DFT results

RPBE gives the (001) Eu₄MgC₃P₂ surface in C2 an adsorption energy of N by RPBE of -0.25 eV.

RPBE gives the (110) Y₄RhSe₃ surface in Cmcm an adsorption energy of N by RPBE of -0.98 eV.

RPBE gives the (101) ZrCoSi surface in Pnma an adsorption energy of N by RPBE of -1.35 eV.

RPBE predicts that Zr2Ru9AlC3 in Pmmm has an adsorption energy of N by RPBE of -1.21 eV.

RPBE predicts that the (112) Dy₂Ni₂Sn surface in Immm has an adsorption energy of N by RPBE of -0.55 eV.

RPBE predicts that the (101) o-Ni₄B₃ surface (slab: large) has an adsorption energy of N by RPBE of -0.92 eV, an adsorption energy of O by RPBE of -0.61 eV and an adsorption energy of N less that of O by RPBE of -0.32 eV.

RPBE gives the (111) PrOs₂B₂ surface in Fddd an adsorption energy of N by RPBE of -0.87 eV.

RPBE gives the (0001) surface of Y2Mg2Si2Te in P63/mmc an adsorption energy of N by RPBE of 0.61 eV.